First-principles data

* Sn3Si5CGe7 in Cm, neutral point defect V_Ge (site 1 of 7), 48 atoms per supercell, pure elements as reference: PET-MAD-S 1.6 (machine-learned potential) energy of formation 1.41 eV
* TiPt3Si6 in P3m1, neutral point defect V_Pt (site 1 of 3), 30 atoms per supercell, pure elements as reference: PBEsol energy of formation 2.34 eV
* MgSc4PtCu2 in R-3m, neutral Sc vacancy (8-fold site), 32-atom cell, from the pure elements: PET-OMat-S (machine-learned potential) energy of formation 1.30 eV
* MgGa2SnO6 in P-3m1, neutral point defect V_Sn, 40 atoms per supercell, pure elements as reference: PBEsol energy of formation 10.04 eV
* TaNb4Mo5 in P4/mmm, neutral point defect Nb_Ta, 40 atoms per supercell, pure elements as reference: r2SCAN+SOC energy of formation 0.15 eV
* HfZr2TiO8 in C2/m, neutral point defect Ti_Zr, 36 atoms per supercell, pure elements as reference: r2SCAN energy of formation 1.15 eV
* RbMgIrCl6 in P312, neutral point defect F_i, 27 atoms per supercell, pure elements as reference: SevenNet-0+D3(BJ) (machine-learned potential) energy of formation -1.54 eV
* filled β-manganese Mo3Co2N, neutral point defect V_N, 24 atoms per supercell, pure elements as reference: PET-OMat-S (machine-learned potential) energy of formation 1.74 eV
* Zr3Ta5C8 in C2/m, neutral Zr vacancy (site 2 of 2), 48-atom cell, from the pure elements: PET-MAD-S 1.6 (machine-learned potential) energy of formation 6.39 eV
* YRh2Sn in P4/mmm, neutral point defect Y_Sn, 32 atoms per supercell, pure elements as reference: HSE06 (remark: doubtful: it includes the strain energy of another functional's geometry) energy of formation -0.41 eV
* Hf3TaSe8, neutral point defect V_Se (site 4 of 4) in a sheet, 36 atoms per supercell, pure elements as reference: PET-MAD-S 1.6 (machine-learned potential) energy of formation 3.09 eV
* WPd5Cu4 in P4/mmm, neutral W vacancy, 40-atom cell, from the pure elements: r2SCAN+SOC (remark: doubtful: it includes the strain energy of another functional's geometry) energy of formation 1.67 eV
* TaNbMo2C2 in P3m1, neutral point defect V_C (next to 3 Mo and 3 Nb), 24 atoms per supercell, pure elements as reference: LDA (remark: doubtful: it includes the strain energy of another functional's geometry) energy of formation 2.53 eV
* Ti3NbGe5Si3 in P2, neutral point defect V_Ge (next to 8 Ge, 2 Nb, 1 Si and 3 Ti), 36 atoms per supercell, pure elements as reference: r2SCAN energy of formation 1.60 eV
* Hf2ZrAl in P4/mmm, neutral Hf-on-Zr antisite, 32-atom cell, from the pure elements: vdW-DF-cx (remark: doubtful: it includes the strain energy of another functional's geometry) energy of formation 0.07 eV
* Cs3PS3 in R3m, neutral point defect V_S, 28 atoms per supercell, pure elements as reference: HSE06 energy of formation 2.43 eV
* Zn5SSe3Te in Cm, neutral point defect Te_i, 30 atoms per supercell, pure elements as reference: PET-MAD-S 1.6+D3(BJ) (machine-learned potential) energy of formation 2.88 eV
* NbPt3 in I4/mmm, neutral point defect V_Nb, Pt-rich environment, 36 atoms per supercell: HSE06 (remark: doubtful: it includes the strain energy of another functional's geometry) energy of formation 0.82 eV
* V5Al2C3 in R-3m, neutral C vacancy (site 1 of 2), 40-atom cell, from the pure elements: PBEsol energy of formation 2.63 eV
* ZrTi3C2Se2 in P3m1, neutral Se interstitial, 32-atom cell, from the pure elements: r2SCAN+D3(BJ) energy of formation 6.44 eV
* Hf2Zr2TaS10 in P-3m1, neutral point defect V_S (site 2 of 5), 45 atoms per supercell, pure elements as reference: MACE-MPA-0 (machine-learned potential) (remark: doubtful: it includes the strain energy of another functional's geometry) energy of formation 2.27 eV
* Al7P2As5 in I-4m2, neutral point defect P_i, 70 atoms per supercell, pure elements as reference: PBEsol energy of formation 2.68 eV
* FrRb2Br3 in P-3m1, neutral Fr vacancy, 24-atom cell, from the pure elements: r2SCAN energy of formation 5.16 eV
* AgAl7 in P4/mmm, neutral point defect V_Al (site 1 of 4), Al-rich environment, 32 atoms per supercell: PBEsol (remark: doubtful) energy of formation 0.81 eV